Within LDA, Se replacing S (site 1 of 3) in wurtzstannite SnZnCu<sub>2</sub>S<sub>4</sub> (1-in-16 replacement) (remark: doubtful: it includes the strain energy of another functional's geometry) is found to have a substitution energy of 0.51 eV.
Within r²SCAN, Co substituting for Cr in Hf2CrN3 (P-3m1) (1 in 8) is found to have a substitution energy of 0.75 eV.